{"formula": "MnRh3Sc2 (100) surface", "sg": "#65", "case": "4.4 Å film", "xc": "r²SCAN+rVV10", "surface energy per unit area [J m-2]": 2.05}